{"compound": "Zr8N7", "space_group": "C2/m", "method": "Meep, on r2SCAN", "wire-grid polarisation extinction ratio for 248 nm light [dB]": 21.4, "transmission of the wire grid at 248 nm [%]": 50}
{"compound": "YTcB2", "space_group": "Pnma", "system": "temperature: 300", "method": "r2SCAN", "remark": "without scattering by electrons; metallic, and in good metals electrons carry most of the heat; the lattice part leaves out scattering by electrons, so may be too high", "largest principal value of the r2SCAN BTE lattice thermal conductivity tensor at 300 K [W/m·K]": 38.64, "r2SCAN-BTE orientationally averaged lattice thermal conductivity at 300 K in the isotopically pure limit [W/m·K]": 36.10, "κ_lat along the a axis at 300 K from the phonon Boltzmann equation in r2SCAN [W/m·K]": 32.60, "lattice thermal conductivity along the b axis at 300 K (BTE, r2SCAN) [W/m·K]": 38.64, "c-axis lattice thermal conductivity at 300 K from the Boltzmann transport equation with r2SCAN [W/m·K]": 36.34}
{"compound": "LiLu2AgMg8S12", "space_group": "Pm", "method": "HSE06", "computed Eg (direct) [eV]": 3.02}
{"compound": "Ca2Mg(CO3)3", "space_group": "P31c", "method": "r2SCAN", "κ_lat along the a axis at 300 K from the phonon Boltzmann equation in r2SCAN [W/m·K]": 2.10, "lattice thermal conductivity along the b axis at 300 K (BTE, r2SCAN) [W/m·K]": 2.10, "c-axis lattice thermal conductivity at 300 K from the Boltzmann transport equation with r2SCAN [W/m·K]": 2.20, "thermal-conductivity-weighted median phonon mean free path at 300 K from r2SCAN BTE calculations [nm]": 6.7, "r2SCAN-BTE orientationally averaged lattice thermal conductivity at 300 K in the isotopically pure limit [W/m·K]": 2.14, "four-phonon contribution to the total scattering rate of heat-carrying phonons at 300 K (BTE, r2SCAN) [%]": 35.0}
{"compound": "Al2Ta6O11", "space_group": "P-3m1, trigonal", "method": "r2SCAN", "ρ [g cm⁻³]": 9.86, "decomposition energy ΔEd (compound minus competing phases) [meV atom⁻¹]": -9, "E_coh per atom [eV/atom]": 7.23}
{"compound": "Bi(IO3)(SO4) (bismuth iodate sulfate)", "space_group": "P2_1/c, monoclinic", "method": "r2SCAN", "cell volume per atom [Å³/atom]": 13.3}
{"compound": "Pb2HfTiO6", "space_group": "P2_1/c, monoclinic", "method": "r2SCAN with the gap of HSE06, with independent particles", "film k at 532 nm": 0.00, "real part of the film's complex refractive index at 532 nm": 2.53}
{"compound": "CsLaTe2", "space_group": "R-3m, rhombohedral", "method": "r2SCAN+rVV10", "shear elastic modulus [GPa]": 15, "E [GPa]": 39}
{"compound": "Ti3SnO8", "space_group": "Immm, orthorhombic", "method": "B3LYP", "computed band gap [eV]": 3.62}
{"compound": "spinel CdAl2S4", "space_group": "Fd-3m", "method": "r2SCAN+rVV10", "ρ [g cm⁻³]": 3.62, "decomposition energy ΔEd (compound minus competing phases) [meV atom⁻¹]": -26, "E_coh per atom [eV/atom]": 4.16, "lab value": "density 3.65 g/cm³ (spinel, high-pressure phase, made at 4.5 GPa and 400 C, X-ray density)"}
{"compound": "BaSi2O5", "space_group": "Pnma", "method": "r2SCAN+rVV10", "formation energy from the elements [eV/atom]": -3.21, "lab value": "formation enthalpy -609 kcal/mol (298 K)"}
{"compound": "GeSbTe3", "space_group": "R-3", "system": "temperature: 300", "method": "r2SCAN+rVV10", "c-axis lattice thermal conductivity at 300 K from the Boltzmann transport equation with r2SCAN [W/m·K]": 0.73}
{"compound": "FeRuP8", "space_group": "C2, monoclinic", "system": "temperature: 300, mass of: Ru, mass: 55.9", "method": "Boltzmann equation in r2SCAN, with Ru's mass set to 55.9", "Tr(κph)/3 at T = 300 K from the phonon Boltzmann equation at the r2SCAN level, with one atomic species assigned a different mass [W/m·K]": 32.45, "largest eigenvalue of κ_lat (r2SCAN, phonon BTE, T = 300 K, one element's mass altered) [W/m·K]": 38.87, "smallest principal component of the lattice thermal conductivity tensor at 300 K from the Boltzmann transport equation with r²SCAN and a modified mass for one element [W/m·K]": 27.23, "lattice thermal conductivity anisotropy κ_max/κ_min at 300 K with one element's mass changed (BTE, r2SCAN)": 1.43, "isotopically pure average lattice thermal conductivity at 300 K (r2SCAN, BTE, one element's mass changed) [W/m·K]": 32.95, "r²SCAN BTE mode-averaged phonon linewidth normalized by frequency at 300 K with mass substitution on one element [%]": 0.23}
{"compound": "Tl3ZrSnSe4I", "space_group": "P21", "method": "r2SCAN+rVV10", "net spin moment [μB/atom]": 0.00}
{"compound": "Sn17Ge2", "space_group": "P1, triclinic", "method": "r2SCAN", "formation energy from the elements [eV/atom]": 0.15}
{"compound": "Na4TeO5", "space_group": "P2_1/c, monoclinic", "system": "temperature: 300", "method": "Boltzmann equation in PET-MAD, on a structure that the potential relaxed and DFT didn't", "Tr(κL)/3 at 300 K (BTE, ML interatomic potential) [W/m·K]": 3.55, "largest principal value of the lattice thermal conductivity tensor at 300 K (machine learning interatomic potential, phonon BTE) [W/m·K]": 3.98, "smallest principal value of the MLIP-based BTE lattice thermal conductivity tensor at 300 K [W/m·K]": 3.13, "highest-to-lowest directional ratio of lattice thermal conductivity κl at 300 K obtained by solving the BTE with a machine learning potential (MLP)": 1.27, "MLIP-BTE average κ_lat at 300 K with no isotope scattering [W/m·K]": 3.56, "phonon ⟨Γ/ω⟩ at 300 K (MLIP, BTE) [%]": 2.37}
{"compound": "Ge3N4 (trigermanium tetranitride)", "space_group": "I-43d, cubic", "method": "r2SCAN+rVV10", "net spin moment [μB/atom]": 0.00}
{"compound": "Mg2PtAuSnSb", "space_group": "R3m, rhombohedral", "method": "r2SCAN+rVV10", "reflectance contrast between polarisations at 633 nm [points]": 7, "color coordinate difference a* − b*": 42}
{"compound": "ZnAl2SnP4", "space_group": "I-4, tetragonal", "method": "HSE06", "computed band gap [eV]": 2.05}
{"compound": "HfTaN3", "space_group": "Pnma, orthorhombic", "method": "HSE06+D3", "formation energy from the elements [eV/atom]": -1.45}
{"compound": "Mg3PbO (310) surface", "space_group": "Pm-3m, cubic", "method": "r2SCAN+rVV10", "γ_surf [J m-2]": 0.99}
{"compound": "In2Al3BiSb4 (11-20) surface", "space_group": "R3m, rhombohedral", "method": "r2SCAN+rVV10", "ionization energy [eV]": 4.96}
{"compound": "Au4Be3", "space_group": "P4/mmm", "method": "r2SCAN", "formation energy from the elements [eV/atom]": -0.10}
{"compound": "Y2Zr3Ru2", "space_group": "C2/c", "system": "spin-orbit: if heavy", "method": "phonons alone in r2SCAN, at 300 K", "phonon-limited electrical resistivity at 300 K [micro-ohm cm]": 240.93, "electron λ_mfp(300 K) [nm]": 1.1}